Compound & Space group & Functional & Result \\
\hline
LaAtBr2 & P2_1/m & r²SCAN+rVV10 shifted to the HSE06 gap & static index of refraction (electronic only) 2.20; high-frequency dielectric constant ε∞ 4.85; index of refraction n for 589 nm light 2.30; optical birefringence (λ → ∞) 0.086; 589 nm birefringence 0.109; Abbe value 17 \\
ZrPdP & P-62m & DFT (r2SCAN) & Vzz(Zr) -4.31 ×10²¹ V/m²; (Vxx − Vyy)/Vzz at the Zr site 0.05; magnitude of CQ(Zr) 18.4 MHz; highest Zr NQR frequency 5.50 MHz \\
Y2Pd4CuSb3 & P-4m2 & DFT (r2SCAN) & Pd–Sb nearest-neighbor distance 2.53 angstrom; Pd–Cu nearest-neighbor distance 2.58 angstrom; Y–Sb nearest-neighbor distance 3.30 angstrom \\
cubic calcium titanium trioxide & Pm-3m & DFT (r2SCAN) & mean atoms-in-molecules (AIM) charge on Ca 1.65 e; mean atoms-in-molecules (AIM) charge on Ti 2.35 e; mean atoms-in-molecules (AIM) charge on O -1.33 e \\
ErIrSi & Pnma & DFT (r2SCAN) & Re(ε) at 633 nm 6.3; Im(ε) at 633 nm 13 \\
MgPd5P & P4/mmm & DFT (r2SCAN) & bulk modulus B0 159 GPa \\
Ni2Pd & I4/mmm & DFT (r2SCAN) & magnitude of CQ(Pd) 22.6 MHz; highest Pd NQR frequency 6.78 MHz \\
Ba2SrS3 & Immm & r²SCAN+rVV10 & electron band mass 0.44 m₀ \\
Ca5PuS6 & C2/m & DFT (r2SCAN) & enthalpy of formation -2.37 eV/atom \\
WMnP & P2_1/m & DFT (r2SCAN) & W 5d projected DOS at the Fermi level (states/eV per W atom) 0.84; Mn 3d projected DOS at the Fermi level (states/eV per Mn atom) 0.76; P 3p projected DOS at the Fermi level (states/eV per P atom) 0.093 \\
LaPd4Ag & F-43m & DFT (r2SCAN) & unscreened plasma energy of the conduction electrons 3.97 eV; first (lowest) plasmon energy 9.23 eV; total solar absorptance of an opaque surface 43 %; daylight transmission at 10 nm thickness 22 %; average interband dielectric loss factor ε″ over the 800–2500 nm band 33 \\
C16H11NOS2 & P-1 & hybrid DFT (HSE06) & calculated bandgap energy 3.33 eV \\